DFT results

monoclinic WSn3S5Se3 (Cm, No. 8), point defect Bi_{S} (site 1 of 3), 1 out of 10; r2SCAN meta-GGA; lattice parameter a 13.21 Å; unit-cell parameter b 7.765 Å; unit-cell edge length c 7.757 Å; average bond length at the dopant site (3 nearest neighbors) 2.791 Å; per-atom volume change ΔV/V_0 9.457 %
Ba2AgO6I (R-3), Se substituting for I, 1 in 4; r2SCAN meta-GGA; lattice parameter a 5.942 Å; unit-cell edge length c 14.46 Å; average bond length at the dopant site (6 nearest neighbors) 1.840 Å; per-atom volume change ΔV/V_0 -3.236 %
wurtzite ZnS (P63mc); r2SCAN meta-GGA; lattice parameter a 3.806 Å; unit-cell edge length c 6.245 Å [measured: a = 3.82, c = 6.26 Å (hexagonal)]
tetragonal Cu2ZnGeTe4 (I-4, No. 82), point defect Pb_{Ge}, 1 out of 4; r2SCAN meta-GGA; lattice parameter a 6.065 Å; unit-cell edge length c 12.07 Å; average bond length at the dopant site (4 nearest neighbors) 2.890 Å; per-atom volume change ΔV/V_0 2.075 %
tetragonal YScZn6 (P4/mmm, No. 123), point defect Ag_{Zn} (next to 2 Sc, 2 Y and 10 Zn), 1 out of 24; r2SCAN meta-GGA; lattice parameter a 4.554 Å; unit-cell edge length c 6.470 Å; average bond length at the dopant site (14 nearest neighbors) 2.991 Å; per-atom volume change ΔV/V_0 0.619 %
rhombohedral Sb2Se2Te (R3m, No. 160), point defect Au_{Sb} (next to 6 Se), 1 out of 14; r²SCAN+rVV10; lattice parameter a 4.082 Å; unit-cell edge length c 29.71 Å; average bond length at the dopant site (6 nearest neighbors) 3.174 Å; per-atom volume change ΔV/V_0 -1.240 %
TaWN (P31m); r2SCAN meta-GGA; lattice parameter a 5.202 Å; unit-cell edge length c 4.910 Å
SnZnSeTe (Cm); r²SCAN+rVV10; lattice parameter a 12.10 Å; unit-cell parameter b 4.196 Å; unit-cell edge length c 4.441 Å
monoclinic Ge8S3Se4Te (Cm, No. 8), point defect Sb_{Se} (site 2 of 4), 1 out of 12; DFT (PBEsol); lattice parameter a 6.735 Å; unit-cell parameter b 3.890 Å; unit-cell edge length c 26.24 Å; average bond length at the dopant site (6 nearest neighbors) 2.811 Å; per-atom volume change ΔV/V_0 0.116 %
monoclinic La3Co2Ge4 (C2/m, No. 12), point defect Bi_{Ge} (3-fold site), 1 out of 12; r2SCAN meta-GGA; lattice parameter a 11.59 Å; unit-cell parameter b 4.247 Å; unit-cell edge length c 8.341 Å; average bond length at the dopant site (3 nearest neighbors) 2.598 Å; per-atom volume change ΔV/V_0 2.433 %
monoclinic V6C5 (C2/m); r2SCAN meta-GGA; lattice parameter a 5.089 Å; unit-cell parameter b 8.781 Å; unit-cell edge length c 5.066 Å
hexagonal CaRh3Ga2 (P6/mmm, No. 191); r2SCAN meta-GGA; lattice parameter a 5.600 Å; unit-cell edge length c 3.777 Å